{"formula": "Sr2Pt4Sn3Si", "sg": "P-4m2", "xc": "r²SCAN", "(ρλ)_max (worst transport axis) [×10⁻¹⁶ Ω m²]": 51.3}
{"formula": "Sc2ZnAl5", "sg": "Pbam", "xc": "r²SCAN", "(ρλ)_max (worst transport axis) [×10⁻¹⁶ Ω m²]": 16.8}
{"formula": "ZrNb2B4", "sg": "Immm", "xc": "r²SCAN", "(ρλ)_max (worst transport axis) [×10⁻¹⁶ Ω m²]": 27.4}
{"formula": "Ag2Au6Sb", "sg": "C2/m", "xc": "r²SCAN", "(ρλ)_max (worst transport axis) [×10⁻¹⁶ Ω m²]": 14.1}
{"formula": "Fe3NiRh12", "sg": "P4/mmm", "xc": "r²SCAN", "(ρλ)_max (worst transport axis) [×10⁻¹⁶ Ω m²]": 13.0, "spin polarization of the current [%]": 12}
{"formula": "AgAuAl", "sg": "I4mm", "xc": "r²SCAN", "(ρλ)_max (worst transport axis) [×10⁻¹⁶ Ω m²]": 15.8}
{"formula": "PdVTe4", "sg": "Cm", "xc": "r2SCAN+rVV10", "(ρλ)_max (worst transport axis) [×10⁻¹⁶ Ω m²]": 60.9}
{"formula": "Y2CuZn2", "sg": "C2/m", "xc": "r²SCAN", "(ρλ)_max (worst transport axis) [×10⁻¹⁶ Ω m²]": 26.6}
{"formula": "Sc2CoNi2", "sg": "Immm", "xc": "r²SCAN", "(ρλ)_max (worst transport axis) [×10⁻¹⁶ Ω m²]": 40.8}
{"formula": "Mn2PdPt3", "sg": "Pmc2_1", "xc": "r²SCAN", "(ρλ)_max (worst transport axis) [×10⁻¹⁶ Ω m²]": 30.2, "spin polarization of the current [%]": 11}
{"formula": "Nb12Sn3Ge", "sg": "Pmmm", "xc": "r²SCAN", "(ρλ)_max (worst transport axis) [×10⁻¹⁶ Ω m²]": 13.8}
{"formula": "Fe2Co3Pt2", "sg": "C2/m", "xc": "r²SCAN", "(ρλ)_max (worst transport axis) [×10⁻¹⁶ Ω m²]": 14.3, "spin polarization of the current [%]": 62}